Calculated properties

| Crystal | Symmetry | System | Theory | Remark | Result | measured |
|---|---|---|---|---|---|---|
| cubic MgScPtCu | F-43m | Ni atom occupying a Pt lattice site (Ni_Pt), substituted fraction x = 1/8 | PET-OMat-S (machine-learned potential) | - | ΔE_sub 1.6 eV | - |
| monoclinic Sr2TeSeV4O16 | C2/m | - | DFT-PBEsol | doubtful: the cell and its end members may not have kept one structure | mixing energy relative to SrTeV2O8 and SrSeV2O8 in the C2/m structure 2.292 meV/atom | - |
| orthorhombic iron dititanate (FeTi2O5) | Cmcm | F atom occupying an O lattice site (F_O) (next to 1 Fe and 3 Ti), substituted fraction x = 1/30 | r2SCAN+rVV10 | - | M_tot per cell 25 μB; largest on-site spin moment 3.542 μB | - |
| tantalum carbosulfide (Ta2CS2) | - | 2D sheet | DFT-PBEsol | - | vacuum work function 5.4 eV | - |
| rhombohedral HgZn2S3 | R3 | - | DFT-r2SCAN | - | unit-cell parameter a 6.787 angstrom; cell parameter along the c axis 19.44 angstrom | - |
| tetragonal WPtAu(100) surface | P4/nmm | t_film = 5.5 Å | DFT-HSE06 | - | vacuum work function 4.9 eV | - |
| orthorhombic La2NiO4 | Cmce | Sc atom occupying a La lattice site (Sc_La), 25% Sc doping | DFT-r2SCAN | doubtful: the result may have an error that comes from the set-up or the analysis | average distance from the dopant site to its 8 nearest neighbors 2.392 angstrom | - |
| hexagonal Ti3Ir2Zn3 | P-62m | - | MACE-MPA-0 (machine-learned potential) | - | modulus of rigidity (Hill average) 43.54 GPa; Hill Young's modulus EH 115.8 GPa; elastic stiffness constant C11 160.8 GPa; elastic stiffness constant C12 93.08 GPa; elastic stiffness constant C13 83.14 GPa; elastic stiffness constant C33 182.7 GPa | - |
| monoclinic ordered Zr0.25Ti1.75C | Pm | neutral vacancy on the Ti sublattice (V_Ti) (site 3 of 5), 36 atoms/cell | DFT-HSE06 | - | electronic DOS in a window of about ±0.4 eV centered on the Fermi energy 0.425 states/eV per atom | - |
| tetragonal YbMnSb2 | P4/nmm | neutral antisite Mn on the Sb sublattice (Mn_Sb) (4-fold site), 32 atoms/cell | PBEsol+SOC | doubtful; 4f moments left out | M_tot per cell 2.762 μB; largest on-site spin moment 3.375 μB; largest orbital moment magnitude on any atom 0.057 μB | - |
| akimotoite (MgSiO3) | R-3 | - | r2SCAN0 | - | computed width of the largest electronic gap close to EF 9.773 eV; computed energy gap between occupied and unoccupied states 9.773 eV | MgSiO3 (enstatite, Pbca): band gap 8.8 eV (300 K, normal-incidence specular reflectance) |
| fergusonite lutetium niobate | C2/c | - | DFT-r2SCAN | - | me* 1.78 mₑ | - |